Computed values

With r2SCAN, we obtain for AgCuRh2Zr8 (Pmmm, #47) (1 + 1 superlattice) a density of states within about 0.4 eV of the Fermi level of 0.614 states/eV per atom.
Calculations on CoCrFeRu (Pmm2, #25) (2 + 2 superlattice) with r2SCAN (remark: doubtful) yield a density of states within about 0.4 eV of the Fermi level of 0.844 states/eV per atom, a spin polarisation near the Fermi level of -40.69 % and a largest spin moment on one atom of 3.025 μB.
With mTASK, we obtain for Ir3Nb (P63/mmc, #194) a density of states within about 0.4 eV of the Fermi level of 0.364 states/eV per atom.
Calculations on Al3Hf2 (Fdd2, #43) with BEEF-vdW yield a density of states within about 0.4 eV of the Fermi level of 0.525 states/eV per atom.
With vdW-DF3-opt1, we obtain for PtSe4W (R-3m, #166) (2 + 2 superlattice) a density of states within about 0.4 eV of the Fermi level of 0.343 states/eV per atom.
Calculations on CrGeO2 (R-3m) with BEEF-vdW yield a density of states within about 0.4 eV of the Fermi level of 0.227 states/eV per atom, a spin polarisation near the Fermi level of 53.28 % and a largest spin moment on one atom of 2.810 μB.
Calculations on LuN4Ta2Y (P-3m1, #164) (1 + 1 superlattice) with r2SCAN yield a density of states within about 0.4 eV of the Fermi level of 0.030 states/eV per atom.
Calculations on Fe2Pt2RhRu (P4mm, #99) (1 + 1 superlattice) with LDA (remark: not the ground state) yield a density of states within about 0.4 eV of the Fermi level of 1.210 states/eV per atom, a spin polarisation near the Fermi level of 12.02 %, a largest spin moment on one atom of 2.239 μB, a magnetocrystalline anisotropy (positive for an easy axis) of 0.109 meV/atom, a magnetocrystalline anisotropy per volume (positive for an easy axis) of 1.359 MJ/m³ and an orbital moment of the most magnetic element of 0.059 μB.
With PBEsol, we obtain for Co4Ni6PdPt (P3m1, #156) (1 + 1 superlattice) a density of states within about 0.4 eV of the Fermi level of 1.282 states/eV per atom, a spin polarisation near the Fermi level of -66.80 % and a largest spin moment on one atom of 1.778 μB.
Calculations on LiCu4In (F-43m) with r2SCAN yield a density of states within about 0.4 eV of the Fermi level of 0.413 states/eV per atom.
With MS2, we obtain for TaCr2 (Fd-3m) a density of states within about 0.4 eV of the Fermi level of 0.954 states/eV per atom.
Calculations on Mg2LiY (P4/mmm) (2 + 2 superlattice) with LAK yield a density of states within about 0.4 eV of the Fermi level of 0.598 states/eV per atom.
With r2SCAN+D3(BJ), we obtain for ordered Hf0.5Ti0.5Te2 (C2/m, #12) a density of states within about 0.4 eV of the Fermi level of 0.378 states/eV per atom.